According to DFT (r2SCAN), InGa3AlP5 (space group No. 160) (at the lattice parameters of InGa3AlAs5) (remark: without LO-TO splitting) has a highest zone-center phonon frequency of 401 cm⁻¹.
At the PET-OMat-S+D3(BJ) (machine-learned potential) level, KBiSTe (space group R3m) (remark: without LO-TO splitting) shows a highest zone-center phonon frequency of 210 cm⁻¹.